First-principles data

When IrP2O5 (P-1) is calculated with r2SCAN, the volumetric mass density is 5.27 g/cc, the formation energy ΔE_cp relative to the most competing phases is 131 meV/atom and the cohesive energy (E_coh) is 5.24 eV/atom.